Computed values

When rhombohedral B2O6ZnZr (space group R-3, no. 148) is calculated with DFT-PBE, the ΔH$_{f}$ is -2.51 eV per atom. When orthorhombic CoNi$_{2}$B$_{3}$ (space group Amm2) is calculated with SevenNet-l3i5 (machine-learned potential), the ΔH$_{f}$ is -0.30 eV per atom. We ran PET-OMat-S (machine-learned potential) on rhombohedral GaAl$_{4}$As$_{5}$ (space group R3m) and found that its ΔH$_{f}$ is -0.45 eV per atom. When a sheet of Nb$_{3}$Se$_{4}$ is calculated with PET-MAD-S 1.6 (machine-learned potential), the ΔH$_{f}$ is -0.65 eV per atom. We ran PBE+D3(BJ) on trigonal Bi$_{8}$Se$_{3}$P (space group P3m1) and found that its ΔH$_{f}$ is -0.08 eV per atom. When orthorhombic IrPt$_{2}$ (space group Immm) is calculated with DFT-PBE, the ΔH$_{f}$ is 0.09 eV per atom. When monoclinic Hf$_{2}$PtNiSi$_{2}$ (space group P2$_{1}$/m) is calculated with MACE-MPA-0 (machine-learned potential), the ΔH$_{f}$ is -0.99 eV per atom. We ran SevenNet-0 (machine-learned potential) on orthorhombic TiHf$_{2}$NbO$_{8}$ (space group Pmmm) and found that its ΔH$_{f}$ is -3.13 eV per atom. We ran DFT-PBE on rhombohedral BiGaO$_{3}$ (space group R$\bar{3}$c) and found that its ΔH$_{f}$ is -1.44 eV per atom. We ran DFT-PBEsol on trigonal MgZnTe$_{2}$ (space group P3m1) and found that its ΔH$_{f}$ is -0.59 eV per atom. When SnSiGe2 (space group P-4m2) is calculated with SCAN (remark: doubtful: it includes the strain energy of another functional's geometry), the ΔH$_{f}$ is 0.08 eV per atom. When RuFe2Pt (space group P4/mmm) is calculated with SCAN (remark: not the ground state; doubtful: it includes the strain energy of another functional's geometry), the ΔH$_{f}$ is -0.13 eV per atom.